| compound | space group | system | method | remark | result | experiment |
|---|---|---|---|---|---|---|
| MoN4Ti2V | #8 | (010) in-plane biaxial strain of +3.6% | DFT (PBE) | - | density of states within about 0.2 eV of the Fermi level 0.464 states/eV per atom; energy relative to the unstrained cell 34.80 meV/atom; mean in-plane stress, positive in tension 15.27 GPa | - |
| quartz (O2Si) | #154 | (0001) in-plane biaxial strain of +3% | DFT (PBE) | - | energy relative to the unstrained cell 4.760 meV/atom; mean in-plane stress, positive in tension 2.225 GPa | - |
| SnSi4C5 | R3m | at 6 GPa | DFT (r2SCAN) | - | volume 11.1 Å³ per atom | - |
| GeMn3 | #221 | - | DFT (PBE) | - | net magnetic moment 1.27 μB per atom | GeMn3 (D0_22, I4/mmm): saturation moment per atom 0.23 μB (298 K, composition Mn3.4Ge) |
| HT-clinoenstatite MgO3Si | - | (010) in-plane biaxial strain of +1% | DFT (PBE) | - | lattice constant a 9.607 Å; lattice constant b 8.877 Å; lattice constant c 5.107 Å; density 3.143 g/cm³; mean distance to the nearest neighbour 1.719 Å; shortest distance from O to its first shell of neighbours 1.608 Å | unstrained MgO3Si (enstatite, orthorhombic, Pbca): density 3.2 g/cm³ |
| Ta2Se3S | - | sheet | PET-MAD-S 1.6 (machine-learned potential) | - | lowest optical phonon at the zone centre (negative if imaginary) 81.37 cm⁻¹ | - |
| AsBiInSb | #160 | - | MACE-MPA-0 (machine-learned potential) | - | volume 28.3 Å³ per atom | - |
| Mn6CoHgO12 | R-3 | - | DFT (r2SCAN) | - | largest spin moment on one atom 3.820 μB | - |
| Pb4SSe2Te | #156 | - | DFT (PBEsol) | without LO-TO splitting | highest zone-center phonon frequency 197 cm⁻¹ | - |
| ordered SnSe0.25Te0.75 | #166 | - | DFT (LDA) | - | volume 29.2 Å³ per atom | - |
| Heusler GeLiPd2 | #225 | - | PW91 | - | volume 14.2 Å³ per atom | - |
| BaO6PbTi2 | #123 | (110) in-plane biaxial strain of +2% | DFT (PBEsol) | - | theoretical band gap 1.69 eV | - |
| Ga4SSeTe2 | #156 | - | PBE+D3(BJ) | - | mean electron effective mass 0.15 electron masses | - |
| ordered Sn0.5Ge0.5Se | #166 | - | MACE-MPA-0 (machine-learned potential) | - | volume 25.0 Å³ per atom | - |
| BrIO6Rb2 | #160 | (10-10) in-plane biaxial strain of +1.5% | HSE06@PBE | - | theoretical smallest direct gap 4.689 eV | - |
| ordered Cd0.5Zn0.5Cl2 | - | two-dimensional (2D) nanosheet, +2% in-plane biaxial strain | PET-MAD-S 1.6 (machine-learned potential) | - | energy relative to the unstrained cell 4.822 meV/atom; mean in-plane stress, positive in tension 0.937 N/m | - |